DFT results

formula & space group & theory & result \\
\hline
orthorhombic HgGdRbS$_{3}$ & Cmcm & r2SCAN+rVV10 & cell volume per atom 26.9 Å^3/atom \\
trigonal CrPbAsO$_{6}$ & P312 & r2SCAN+U & per-atom electron population of the occupied As(4s) states 0.7; centre of gravity of the occupied As 4s states with respect to the top of the valence band -9.97 eV; per-atom electron population of the occupied As(4p) states 1.1; centre of gravity of the occupied As 4p states with respect to the top of the valence band -6.24 eV; per-atom electron population of the occupied O(2p) states 4.8; centre of gravity of the occupied O 2p states with respect to the top of the valence band -3.66 eV \\
tetragonal Ga$_{2}$CuRuLa & P4/nmm & r2SCAN & enthalpy of formation -0.48 eV per atom \\
tetragonal Rh$_{4}$MgLa$_{2}$Ge$_{3}$ & P$\bar{4}$m2 & r2SCAN & bulk modulus 127 GPa \\
Ta5Ru6Al & Immm & r2SCAN & mean interband ε″ (800–2500 nm) 35 \\
orthorhombic Tl$_{4}$BaLi & Cmcm & r2SCAN & cell volume per atom 28.9 Å^3/atom \\
tetragonal Ca$_{3}$Si$_{2}$ & P4/mbm & r2SCAN & stiffness coefficient c$_{11}$ 94.8 GPa; stiffness coefficient c$_{12}$ 24.0 GPa; stiffness coefficient c$_{13}$ 26.1 GPa; stiffness coefficient c$_{33}$ 67.6 GPa; stiffness coefficient c$_{44}$ 31.5 GPa; stiffness coefficient c$_{66}$ 46.9 GPa \\
Y10Bi3Te3 & P-62m & r2SCAN+rVV10 & calculated bandgap energy 0.00 eV \\